Calculated properties

compound & system & theory & remark & result \\
\hline
bilayer of GaSe-type GaInTe2 (Te-Ga-In-Te from the bottom) on GaSe-type GaInTe2 (Te-In-Ga-Te from the bottom) sliding from AbbA BccB to AbbA CaaC stacking & stacking sequence read from the bottom up, capital letters denote anions & rev-vdW-DF2 & not checked against measurements; sensitive to the choice of valence shells & binding energy between the layers 15.53 meV/Å^2; sliding energy barrier 23.67 meV per unit cell; energy barrier per unit area for interlayer sliding 1.546 meV/Å^2; peak interlayer shear stress τ_max 321 MPa \\
5-layer WSe2 in the AbA-BcB-CbC-BcB-CaC stacking order & stacking sequence read from the bottom up, capital letters denote anions & optB86b-vdW & not checked against measurements; sensitive to the choice of valence shells & interlayer binding energy E_b per interface 25.13 meV/Å^2 \\
3-layer stack of α-In2Se3-type In2S3 (fourfold side up) in AcBbA BaCcB CbAaC stacking & stacking sequence read from the bottom up, capital letters denote anions & r2SCAN+rVV10 & not checked against measurements; rough, as the gap is nearly or fully closed & interlayer binding energy E_b per interface 17.03 meV/Å^2; potential step (top vacuum minus bottom vacuum) 3475.4 mV; 2D sheet polarization normal to the plane (positive toward the top) 30.772 pC/m \\
5-layer stack of H-MoTe2 in AbA BcB CaC AbA CaC stacking & stacking sequence read from the bottom up, capital letters denote anions & rev-vdW-DF2 & not checked against measurements; sensitive to the choice of valence shells & interlayer binding energy E_b per interface 22.84 meV/Å^2 \\
3-layer MoSe2 slab with the stacking sequence AbA BcB CbC & stacking sequence read from the bottom up, capital letters denote anions & rev-vdW-DF2 & not checked against measurements; sensitive to the choice of valence shells & interlayer binding energy E_b per interface 22.78 meV/Å^2 \\
AbbA–CaaC–AbbA–BaaB-stacked 4L GaS & stacking sequence read from the bottom up, capital letters denote anions & optB86b-vdW & not checked against measurements; this method probably binds layers somewhat too strongly & interlayer binding energy E_b per interface 19.23 meV/Å^2 \\
bilayer of BiTeBr (Br-Bi-Te from the bottom) on BiTeBr (Te-Bi-Br from the bottom) sliding from AbC AcB to AbC BaC stacking & stacking sequence read from the bottom up, capital letters denote anions & optB86b-vdW & not checked against measurements; sensitive to the choice of valence shells & binding energy between the layers 15.40 meV/Å^2; sliding energy barrier 19.46 meV per unit cell; energy barrier per unit area for interlayer sliding 1.235 meV/Å^2; peak interlayer shear stress τ_max 255 MPa \\
bilayer of GaSe-type GaInS2 (S-Ga-In-S from the bottom) on HfSe2 sliding from AbC AccA to AbC BaaB stacking & sites labeled bottom to top, uppercase for anions and lowercase for cations, strained to the same lattice parameter & r2SCAN+rVV10 & not checked against measurements & interlayer binding energy (in AbC AccA stacking) 16.12 meV/Å²; sliding barrier out of AbC AccA stacking 19.57 meV per unit cell; ΔE/A for sliding out of AbC AccA stacking 1.626 meV/Å^2; sliding energy barrier per cell from AbC BaaB stacking 9.37 meV per unit cell \\